First-principles data

compound  symmetry  case  functional  IP [eV]  experiment
TaVO4  P2/c  (010) surface, ending in 2 O over V, from the bulk band edges  r2SCAN+U  5.7  -
Mo2YCsO8(101) surface  No. 13  terminated by O over O and 2 O, from the bulk band edges  DFT-HSE06  8.6  -
ordered MgSnAs0.5P1.5(001) surface  No. 5  terminated by half a plane of As over Mg, from the bulk band edges  r2SCAN+rVV10  4.9  -
GaNiTa(110) surface  No. 216  terminated by GaNiTa over GaNiTa, from the bulk band edges  DFT-HSE06  4.8  -
CoLa2BaS5(001) surface  No. 140  terminated by half a plane of S over La2S, from the bulk band edges  DFT-r2SCAN  5.9  -
potassium hypophosphite(010) surface  No. 15  terminated by 2 H over K, from the bulk band edges  DFT-r2SCAN  6.0  -
Mn2Ba2OSe2F2(101) surface  No. 139  terminated by half a plane of Se over F, from the bulk band edges  DFT-r2SCAN  4.0  -
ordered Mg0.5Hg0.25Cd0.25S(110) surface  No. 121  terminated by HgCdS2 over Mg2S2, from the bulk band edges  DFT-r2SCAN  6.7  -
CrNaSi2O6 pyroxene(11-1) surface  -  terminated by NaO over SiO, from the bulk band edges  DFT-HSE06  7.7  -
Bi2O2Se  C2/c  (11-1) surface, ending in Se over BiO, from the bulk band edges  DFT-HSE06  5.3  Bi2O2Se (I4/mmm): ionisation energy 5.1 eV (n-type, valence band level)
CaSiP2(110) surface  No. 122  terminated by P over CaSi, from the bulk band edges  DFT-r2SCAN  4.3  -
CaAg2GeS4  I-42m  (100) surface, ending in 2 S over CaAg2Ge, from the bulk band edges  DFT-r2SCAN  5.0  -
RuLiF6(0001) surface  No. 148  terminated by half a plane of Li over 3 F, from the bulk band edges  DFT-HSE06  10.9  -
CASN(100) surface  No. 4  terminated by AlN over Ca, from the bulk band edges  DFT-r2SCAN  3.9  -
ZnRhF5  C2/c  (11-1) surface, ending in half a plane of Rh over F, from the bulk band edges  DFT-r2SCAN  7.3  -
ordered Mg0.25Hg0.75Se(110) surface  No. 121  terminated by MgHgSe2 over Hg2Se2, from the bulk band edges  r2SCAN+rVV10  5.7  -
Sc3GaO6  R-3  (10-11) surface, ending in half a plane of Sc over O and ScO2, from the bulk band edges  DFT-HSE06  6.7  -
HfSr2GeO6(110) surface  No. 123  terminated by half a plane of O over Sr2HfGeO2, from the bulk band edges  DFT-HSE06  7.4  -
ordered Ga0.5Al0.5P(112) surface  No. 115  terminated by GaAlP2 over GaAlP2, from the bulk band edges  DFT-r2SCAN  5.7  -
In2Ba3O6(101) surface  No. 139  terminated by InO over O, from the bulk band edges  DFT-r2SCAN  4.4  -
MnBa2B6O12(01-15) surface  No. 148  terminated by O over O, O and B, from the bulk band edges  r2SCAN+U  5.1  -
NbLa3O7(110) surface  No. 63  terminated by half a plane of O over O, from the bulk band edges  DFT-HSE06  6.4  -
Cu2Ba3O5(001) surface  No. 71  terminated by BaO over CuO, from the bulk band edges  DFT-r2SCAN  2.3  -
ordered Mg0.5Cd0.5S(001) surface  No. 115  terminated by half a plane of Cd over S and Cd, from the bulk band edges  DFT-HSE06  6.3  -
BiSrO2Br(010) surface  No. 63  terminated by Br over Sr, from the bulk band edges  DFT-r2SCAN  6.4  -
Ca3In2P4  Pnnm  (010) surface, ending in Ca over P, from the bulk band edges  DFT-r2SCAN  3.2  -
ZnNi4O5  C2/m  (31-2) surface, ending in ZnNi4O5 over ZnNi4O5, from the bulk band edges  r2SCAN+U  5.1  -
w-boron arsenide(11-20) surface  -  terminated by BAs over BAs, from the bulk band edges  DFT-r2SCAN  4.7  -
CdPb6TeO10(011) surface  No. 20  terminated by O (out of CdO) over 2 Pb (out of Pb2O2), 2 O (out of Pb2O2), PbO, Cd (out of CdO) and O, from the bulk band edges  DFT-r2SCAN  5.7  -
Li4UO5  I4/m  (001) surface, ending in Li4UO5 over Li4UO5, from the bulk band edges  DFT-r2SCAN  5.0  -
ordered GeTe0.8S0.2(010) surface  No. 44  terminated by GeTe over Te, from the bulk band edges  DFT-HSE06  4.3  -
beta-osmium tetraphosphide(11-2) surface  -  terminated by 2 P over 3 P, from the bulk band edges  DFT-HSE06  6.1  -